DFT results

formula & space group & system & theory & remark & result \\
\hline
C & Fd-3m & Os on C's site, charge -1, spin 1/2, about C3v symmetry, nucleus: C with 4 C at 1.52 to 1.55 Å, 4.03 Å from the atom with the most spin, mean of 3 alike & DD-PBE0 on HSE06 geometries & - & ¹³C Fermi contact term a 24.5 MHz; anisotropic ¹³C HFC A_aniso (A∥ = A_iso + 2A_aniso) 1.36 MHz; N↑ − N↓ in the atom's Voronoi cell 0.013 electrons \\
4H-SiC & P63mc & S on C's site, 4H polytype, charge +1, spin 1/2, on the hexagonal site of C, about Cs symmetry, nucleus: C with 4 Si at 1.88 to 1.89 Å, 3.56 Å from the atom with the most spin, mean of 2 alike & r2SCAN on HSE06 geometries & in a test radical the isotropic part was over 25% off the all-electron value & ¹³C Fermi contact term a 23.0 MHz; anisotropic ¹³C HFC A_aniso (A∥ = A_iso + 2A_aniso) 0.18 MHz \\